BaCu4Sb2 (Cmmm, #65) by HSE → ΔEf -0.35 eV atom⁻¹